Computed values

formula  symmetry  system  functional  remark  formation energy per atom [eV per atom]  expt.
TiSi (titanium monosilicide)  Cmmm  -  PBE  -  -0.53  TiSi (orthorhombic, Pnma): formation enthalpy -39.2 kcal/mol
LuAlS₃  C2/m  -  PBE  -  -1.45  -
ordered Hf₀.₁₂₅Ti₀.₈₇₅Si₀.₈₇₅Ge₀.₁₂₅  Pm  -  TPSS  doubtful: it includes the strain energy of another functional's geometry  -0.81  -
InBNAs  P6̄m2  -  PET-OMat-S+D3(BJ) (machine-learned potential)  -  0.51  -
SnSi₂  Cm  -  PET-MAD-S 1.6 (machine-learned potential)  -  0.13  -
Cs₂Pb₂H₃Br₃  Pmm2  -  LDA  doubtful: it includes the strain energy of another functional's geometry  -0.74  -
Li₂NiIn  F4̄3m  -  PBE  -  -0.21  -
MnHgS₂  P3m1  -  PBEsol  not the ground state  -0.28  -
ThCo₂Ge₂  P4/nmm  FM  PBEsol  -  -0.67  -
GaAl2As2Sb  Cm  -  WC  doubtful: it includes the strain energy of another functional's geometry  -0.29  -
Ge₃SSeTe  Cm  -  revPBE  doubtful: it includes the strain energy of another functional's geometry  -0.13  -
B₄N₃P  P6̄m2  -  r²SCAN+D3(BJ)  doubtful  -0.36  -
ordered InSe₀.₂₅S₀.₇₅  P6̄m2  -  MACE-MPA-0+D3(BJ) (machine-learned potential)  -  -0.58  -
Ni₃Al (trinickel aluminide)  Fm3̄m  -  LAK  doubtful: it includes the strain energy of another functional's geometry  -0.28  Ni3Al (L1_2, Pm-3m): formation enthalpy -37.5 kcal/mol
CaFe₂Ga₃  Cmcm  -  PBE  -  -0.27  -
Cd₂FeClBr₅  P3m1  -  rVV10  -  -0.99  -
ordered Ge₀.₅Si₀.₅O₂  Cmmm  -  PBE  -  -2.04  -
TiWN₂  P3m1  -  PBE  doubtful: it includes the strain energy of another functional's geometry  -0.94  -
ReMoSe₂S₂  P3m1  -  PBE+D3(BJ)  -  -0.55  -
Ca₂OBr₂  Cmmm  -  PBE  -  -2.25  -
ordered Hg₀.₅Mg₀.₅S  P6₃mc  -  PET-OMAD-S (machine-learned potential)  -  -0.80  -
NaCuTaNbO₆  R3  -  r²SCAN+rVV10  -  -2.51  -
ordered In₀.₂Ga₀.₈Sb₀.₆As₀.₄  R3m  -  PET-OMAD-S (machine-learned potential)  -  -0.13  -
Ga3AlAs3Bi  Amm2  -  r2SCAN  -  -0.33  -